r2SCAN gives Cu at the Σ3(110) twist GB in bcc Mo (solute coverage 1.19 atoms/nm²) (remark: this method missed its lab check) a segregation energy at the most stable site, relative to the most stable site in bulk Mo (negative = bound) of -0.29 eV.